Simulation summary

rev-vdW-DF2//r²SCAN+rVV10 gives the reaction MoF6 → MoF5* + F* (opening one of the surface's Si-N bonds) on amorphous Si2N2O with 1.7 NH2, 3.4 OH and 3.4 NH per nm² (1.18 nm² cell) (remark: not checked against measurements; its edge-sharing tetrahedra may be unusually reactive; one patch of a glass that a learned potential made; the slab has a lower form) a reaction energy (from the separated reactants to the adsorbed products) of -1.34 eV.